WC run on monoclinic Nb5Ti (C2/m) finished: N(E) within ~0.2 eV of EF = 1.562 states/eV per atom
hybrid DFT (HSE06) run on orthorhombic AlCuRu2 (Pmmm) finished: N(E) within ~0.2 eV of EF = 0.808 states/eV per atom, mean Fermi velocity ⟨vF⟩ = 4.874 10⁵ m/s
DFT (LDA) run on RuIr2 (P-3m1) finished: N(E) within ~0.2 eV of EF = 0.873 states/eV per atom, mean Fermi velocity ⟨vF⟩ = 6.688 10⁵ m/s
vdW-DF3-opt1 run on orthorhombic MoNb2Ta (Immm) finished: N(E) within ~0.2 eV of EF = 0.920 states/eV per atom, mean Fermi velocity ⟨vF⟩ = 4.940 10⁵ m/s
DFT (r2SCAN) run on MoSi2-type AlAu2, ε_biax = +1% in the (110) plane finished: N(E) within ~0.2 eV of EF = 0.222 states/eV per atom, mean Fermi velocity ⟨vF⟩ = 12.33 10⁵ m/s, E(ε) − E(0) = 1.844 meV/atom, average in-plane stress (tensile positive) = 1.702 GPa
DFT (r2SCAN) run on Ag4CaAs2 (R-3m) finished: N(E) within ~0.2 eV of EF = 0.090 states/eV per atom
DFT (LDA) run on tetragonal Al4AuCu3 (P4/mmm) finished: N(E) within ~0.2 eV of EF = 0.318 states/eV per atom
DFT (r2SCAN) run on tetragonal GaIrLaN (P4/nmm), fixed LaPtGaN cell finished: N(E) within ~0.2 eV of EF = 0.350 states/eV per atom
rMS-RPBEl run on cubic Zn2CuRu (Fm-3m) finished: N(E) within ~0.2 eV of EF = 0.320 states/eV per atom, mean Fermi velocity ⟨vF⟩ = 5.818 10⁵ m/s
optB88-vdW run on tetragonal Ni2LaP2 (I4/mmm), pressure: 5 GPa finished: N(E) within ~0.2 eV of EF = 0.371 states/eV per atom
DFT (LDA) run on TaWTiRu (F-43m) finished: N(E) within ~0.2 eV of EF = 0.525 states/eV per atom, mean Fermi velocity ⟨vF⟩ = 4.882 10⁵ m/s, polycrystalline shear modulus in the Voigt-Reuss-Hill approximation = 89.38 GPa, modulus of elasticity (Hill average) = 240.6 GPa, elastic tensor component C11 = 413.5 GPa, elastic tensor component C12 = 184.2 GPa
r²SCAN+D3(BJ) run on orthorhombic ScZrY2P2 (Immm), ε_biax = -0.8% in the (001) plane finished: N(E) within ~0.2 eV of EF = 1.007 states/eV per atom, E(ε) − E(0) = 1.603 meV/atom, average in-plane stress (tensile positive) = -1.569 GPa
WC+SOC run on tetragonal AlInZrHf (P4mm) finished: N(E) within ~0.2 eV of EF = 0.743 states/eV per atom, mean Fermi velocity ⟨vF⟩ = 3.873 10⁵ m/s
LDA+SOC run on trigonal NbTiSe4 (P-3m1) finished: N(E) within ~0.2 eV of EF = 0.534 states/eV per atom
PBEsol+D3(BJ) run on triclinic InCu (P-1), fixed AuIn cell finished: N(E) within ~0.2 eV of EF = 0.306 states/eV per atom, mean Fermi velocity ⟨vF⟩ = 9.866 10⁵ m/s
r²SCAN+rVV10 run on WMoIrPt (Pmmm) finished: N(E) within ~0.2 eV of EF = 0.541 states/eV per atom, mean Fermi velocity ⟨vF⟩ = 5.218 10⁵ m/s
DFT (PBEsol) run on LaZrCo2Si2 (P-3m1), -3% biaxial strain in the (0001) plane finished: N(E) within ~0.2 eV of EF = 0.933 states/eV per atom, E(ε) − E(0) = 21.34 meV/atom, average in-plane stress (tensile positive) = -6.055 GPa
DFT (PBEsol) run on cubic Ni7Fe (Fm-3m) finished: N(E) within ~0.2 eV of EF = 1.209 states/eV per atom, near-EF spin polarization = -74.98 %, polycrystalline shear modulus in the Voigt-Reuss-Hill approximation = 110.1 GPa, modulus of elasticity (Hill average) = 284.6 GPa, elastic tensor component C11 = 318.8 GPa, elastic tensor component C12 = 184.4 GPa
hybrid DFT (HSE06) run on Zr2WNi (P4/mmm) finished: N(E) within ~0.2 eV of EF = 0.660 states/eV per atom, mean Fermi velocity ⟨vF⟩ = 4.582 10⁵ m/s
HSE12s+SOC run on YZrAl (P4/nmm) finished: N(E) within ~0.2 eV of EF = 0.783 states/eV per atom
DFT (PBEsol) run on rhombohedral Zr2C (R-3m) finished: N(E) within ~0.2 eV of EF = 0.500 states/eV per atom, mean Fermi velocity ⟨vF⟩ = 4.001 10⁵ m/s, polycrystalline shear modulus in the Voigt-Reuss-Hill approximation = 71.39 GPa, modulus of elasticity (Hill average) = 180.2 GPa, elastic tensor component C11 = 279.6 GPa, elastic tensor component C12 = 64.61 GPa
r²SCAN+SOC run on tetragonal Ru5TaSi4 (P4/mmm) (remark: doubtful) finished: N(E) within ~0.2 eV of EF = 0.306 states/eV per atom
DFT (PBEsol) run on tetragonal GaPdBaSi2 (I4mm) finished: N(E) within ~0.2 eV of EF = 0.326 states/eV per atom, polycrystalline shear modulus in the Voigt-Reuss-Hill approximation = 44.48 GPa, modulus of elasticity (Hill average) = 112.8 GPa, elastic tensor component C11 = 143.5 GPa, elastic tensor component C12 = 39.70 GPa, elastic tensor component C13 = 57.78 GPa
optB88-vdW run on rock-salt NbC finished: N(E) within ~0.2 eV of EF = 0.379 states/eV per atom, mean Fermi velocity ⟨vF⟩ = 7.855 10⁵ m/s